Simulation summary

compound & space group & case & functional & remark & near-Fermi-level density of states (DOS, window half-width ≈ 0.4 eV) [states/eV per atom] \\
\hline
NiAs-type scandium monotelluride & - & B atom occupying a Te lattice site, 5.56% B doping & DFT-LDA & - & 0.774 \\
Cr8N & P42/mnm & neutral Cr vacancy (14-fold site), 36-atom cell & r2SCAN meta-GGA & doubtful: the cells may be in different spin or electronic states, so their differences needn't come from the stated change & 0.239 \\
CaZn2Al2 & P4/nmm & Sn atom occupying a Zn lattice site (5-fold site), 5% Sn doping & r2SCAN meta-GGA & - & 0.312 \\
Hf5In & P4/mmm & Sc atom occupying a Hf lattice site (site 3 of 3), 1 in every 20 substituted & r²SCAN+SOC & - & 0.976 \\